Ba$_4$Ge$_2$Te$_5$Se$_3$(10$\bar{1}$) (P1) was studied in r2SCAN+rVV10, where its E$_{surf}$ equals 0.37 J m-2. Within r2SCAN, the (101) surface of Li-Ir compound LiIr$_3$ (Imm2) is found to have an E$_{surf}$ of 2.40 J m-2. Within r2SCAN, ZnCaOSe(20$\bar{2}$1) (P6$_3$mc) (remark: may be polar) is found to have an E$_{surf}$ of 0.68 J m-2. Within r2SCAN, the (10$\bar{1}$3) surface of Mn-Cu-Ga compound MnCuGa (P6$_3$/mmc) is found to have an E$_{surf}$ of 1.39 J m-2. Within r2SCAN, the (001) surface of GdGaO3 (Pnma) is found to have an E$_{surf}$ of 1.49 J m-2. Within r2SCAN+rVV10, ZnAg$_2$Br$_2$Cl$_2$(120) (C2) is found to have an E$_{surf}$ of 0.31 J m-2. BeAg2SiS4(112) surface (No. 82) was studied in r2SCAN, where its E$_{surf}$ equals 0.56 J m-2. The (10$\bar{1}$2) surface of Hf-Ta-Fe compound HfTaFe$_4$ (P$\bar{3}$m1) was studied in r2SCAN+rVV10, where its E$_{surf}$ equals 3.21 J m-2. Within r2SCAN, the (10$\bar{1}$2) surface of titanium niobium oxide Ti$_2$NbO$_6$ (P$\bar{3}$1m) is found to have an E$_{surf}$ of 0.90 J m-2. The (001) surface of Y2Si2O7 (P21/m) was studied in r2SCAN, where its E$_{surf}$ equals 1.08 J m-2. The (111) surface of Tl3AsSe4 (Pnma) was studied in r2SCAN, where its E$_{surf}$ equals 0.15 J m-2. Within r2SCAN, the (110) surface of Ta-Mo compound TaMo$_7$ (Immm) is found to have an E$_{surf}$ of 3.17 J m-2. HgC$_4$F$_6$(01$\bar{2}$) (P$\bar{1}$) was studied in r2SCAN+rVV10, where its E$_{surf}$ equals 0.19 J m-2. Within r2SCAN+rVV10, the (221) surface of Ca2BiO4 (Pbam) (remark: perhaps lowered by a distortion) is found to have an E$_{surf}$ of 0.82 J m-2. Within r2SCAN, Al$_5$Te$_4$Se$_4$(110) (F$\bar{4}$3m) is found to have an E$_{surf}$ of 0.17 J m-2. Within r2SCAN, the (101) surface of palladium cadmium phosphide Pd$_5$CdP (P4/mmm) is found to have an E$_{surf}$ of 1.45 J m-2.